Task: estimate the DFT-PBEsol result for the (11-20) surface of Ta2NbSiC4 (P3m1) (8.2 Å film).
Answer: E_surf 2.10 J/m^2

Task: estimate the DFT-r2SCAN result for monoclinic ordered Pd4Te0.5Se0.5 (C2).
Answer: heat of formation -0.15 eV/atom

Task: estimate the DFT-r2SCAN result for hexagonal BaMgCu2 intermetallic (P6_3/mmc).
Answer: cell parameter a 4.539 Å and unit-cell parameter c 11.16 Å

Task: estimate the r²SCAN+D3(BJ) result for trigonal Ga15Al9Se12PS11 (P31m) (remark: doubtful).
Answer: largest atomic spin magnetic moment 0.033 Bohr magnetons